crystal & space group & system & method & result \\
\hline
La$_4$LuScO$_9$ & Cm, No. 8 & point defect N$_\text{O}$ (site 1 of 9), 1 in 18 & PBEsol & net magnetic moment of the simulation cell (spin only) 1 μ_B; max. atomic spin moment m$_s$ 0.701 μ_B \\
CdHfN$_2$ & P3m1, No. 156 & - & N12-SX & calculated bandgap energy 2.34 eV \\
CsRbCa2H6 & Fm-3m & - & RPA@r2SCAN & formation energy per atom -0.51 eV per atom \\
LaNi4Cu & F-43m & Cd substituting for Cu, 1 in 4 & HSE06 & substitution energy E$_{sub}$ -0.68 eV \\